Calculated properties

[B1WC] Cd4Zn2Se3STe2 in C2 (remark: doubtful: it includes the strain energy of another functional's geometry): mixing energy relative to Cd₂ZnS₂Te and Cd₂ZnSe₂Te in the Imm2 structure = 1.251 meV per atom